DFT results

compound  space group  method  remark  ΔHf [eV/atom]
GePbSi2C3Sn  Cm  r²SCAN  -  0.59
Ti5Mo4Al  P4/mmm  PBEsol  -  -0.16
Ca2Ti2SnO8  C2/m  LDA  doubtful: it includes the strain energy of another functional's geometry  -3.18
W2P3  P-6m2  mBEEF  -  -0.30
MgYRh4  F-43m  PBEsol  -  -0.51
ordered Sc0.5Al0.5YN2  I-4  PBEsol  -  -1.49
MgSnO3  R32  r²SCAN  -  -2.30
Sr6SnSiO2  Fm-3m  TPSS  doubtful: it includes the strain energy of another functional's geometry  -1.47